Computed values

formula & functional & smallest bond length between C of the adsorbate and Rh of the surface [Å] & smallest bond length between H of the adsorbate and Rh of the surface [Å] & longest intra-adsorbate C-C bond length [Å] & maximum C-H bond length within the adsorbate [Å] \\
\hline
CH2CCHC adsorbed on Rh(100) & rev-vdW-DF2 & 2.00 & 2.02 & 1.45 & 1.14 \\